Calculated properties

Calculations on Ba2NiAgN (barium nickel silver nitride) (space group No. 123) with r²SCAN yield an unsigned quadrupole coupling constant (QCC) of Ni of 8.50 MHz, a highest zero-field quadrupole resonance frequency of the Ni nuclei of 4.25 MHz, a principal EFG component Vzz at the Ag site of -5.25 ×10²¹ V/m², a η of the EFG at Ag of 0.00, a principal EFG component Vzz at the N site of -2.45 ×10²¹ V/m² and a η of the EFG at N of 0.00.
Calculations on ScCrAs2 (space group R-3m) with r²SCAN yield an unsigned quadrupole coupling constant (QCC) of Cr of 6.06 MHz, a highest zero-field quadrupole resonance frequency of the Cr nuclei of 3.03 MHz, a principal EFG component Vzz at the As site of 1.12 ×10²¹ V/m², a η of the EFG at As of 0.00, an unsigned quadrupole coupling constant (QCC) of As of 8.42 MHz and a highest zero-field quadrupole resonance frequency of the As nuclei of 4.21 MHz.
With r2SCAN+rVV10, we obtain for In2AlCrTe6 (indium aluminum chromium telluride) (space group No. 15) an unsigned quadrupole coupling constant (QCC) of Al of 4.57 MHz, a highest zero-field quadrupole resonance frequency of the Al nuclei of 1.37 MHz, a principal EFG component Vzz at the Cr site of 1.13 ×10²¹ V/m², a η of the EFG at Cr of 0.50, an unsigned quadrupole coupling constant (QCC) of Cr of 4.10 MHz and a highest zero-field quadrupole resonance frequency of the Cr nuclei of 2.14 MHz.
With r²SCAN, we obtain for VNiPd14 (space group P4/mmm) an unsigned quadrupole coupling constant (QCC) of Ni of 31.6 MHz and a highest zero-field quadrupole resonance frequency of the Ni nuclei of 15.8 MHz.